Computed values

Crystal; Symmetry; Theory; Result
C12H11CuIN3O; P-1; r2SCAN+rVV10; mean atomic volume 10.7 Å³ per atom
Mg3WO6; R-3; r²SCAN; "electric field gradient (EFG) Vzz at magnesium nuclei 1.38 ×10²¹ V/m²; EFG asymmetry (Mg) 0.77; Mg quadrupolar coupling constant CQ (absolute value) 6.65 MHz; highest NQR transition frequency for Mg 1.83 MHz"
Hf2Co7; Fmmm; r²SCAN; net magnetization 1.09 μB/atom
SnGeO3; P2_1/c; r2SCAN+rVV10; "electric field gradient (EFG) Vzz at tin nuclei -21.2 ×10²¹ V/m²; EFG asymmetry (Sn) 0.52; electric field gradient (EFG) Vzz at germanium nuclei 2.57 ×10²¹ V/m²; EFG asymmetry (Ge) 0.82; Ge quadrupolar coupling constant CQ (absolute value) 12.2 MHz; highest NQR transition frequency for Ge 1.92 MHz"
CaCoP2O7; P-1; r2SCAN+U; K0 78 GPa
Na4OsO5; I4; r²SCAN; electron effective mass 5.00 m_e
bismuth chromite; R-3c; r2SCAN+U; "me* in the ab plane 0.70 m_e; effective mass of electrons along the crystallographic c axis 0.26 m_e"
Ba3Zn; Pnma; r²SCAN; formation energy per atom -0.08 eV atom⁻¹
KSr2IrH8; P-3m1; r²SCAN; "hole effective mass in the ab plane 0.49 m_e; hole effective mass along the c axis 1.1 m_e"
Hf3GeO8; P-43m; r²SCAN; "ratio of bulk to shear moduli (K/G) 2.50; compressional wave velocity 6.30 km/s; transverse speed of sound 3.22 km/s; vm 3.61 km/s; Debye temperature θD 488 K; lower limit of lattice thermal conductivity 1.5 W/m-K"
Zr5Zn4Al; P4/mmm; r²SCAN; "average Bader volume of Zr 17.1 Å³; average Bader volume of Zn 19.6 Å³; average Bader volume of Al 21.6 Å³"
In3SBr7; P3m1; r2SCAN+rVV10; "NN In–S separation 2.52 Å; NN In–Br separation 2.70 Å"